Ni9Ga2Al [P4/mmm]
functional: r2SCAN
mean atomic volume: 11 Å³ per atom

orthorhombic Cl3FHgTl2 [Immm, orthorhombic]
functional: r2SCAN+rVV10
average Bader volume of Tl: 31.9 Å3
average Bader volume of Hg: 17.9 Å3
average Bader volume of Cl: 30.0 Å3
average Bader volume of F: 15.5 Å3

KTcBr3 [C2/m]
functional: r2SCAN+rVV10
mean atomic volume: 31 Å³ per atom

monoclinic GeNa2Rh2Se6 [C2/m, monoclinic]
functional: r2SCAN shifted to the HSE06 gap
index of refraction at 589 nm for light polarized perpendicular to the ab-plane: 3.33
refractive index at 589 nm for light polarized along b: 4.41
refractive index for 589 nm light polarised parallel to the a-axis: 4.70

monoclinic As2Ce2N2U [C2/m, monoclinic]
functional: r2SCAN
mean net atomic charge of Ce from Bader analysis: 1.83 e
mean net atomic charge of U from Bader analysis: 2.10 e
mean net atomic charge of As from Bader analysis: -1.40 e
mean net atomic charge of N from Bader analysis: -1.48 e

Zr3NiAl3Si2 [P-62m]
functional: r2SCAN
mean atomic volume: 16 Å³ per atom

monoclinic Bi2Sn [C2/m, monoclinic]
functional: r2SCAN+rVV10
n(Bi 6p) per atom summed over filled states: 3.1
EF-referenced center of mass of the occupied Bi 6p partial DOS: -2.73 eV

rhombohedral Ag3Na3Sb2 [R-3m, rhombohedral]
functional: r2SCAN+rVV10
closest Ag–Sb contact distance: 2.73 Å
closest Na–Sb contact distance: 3.21 Å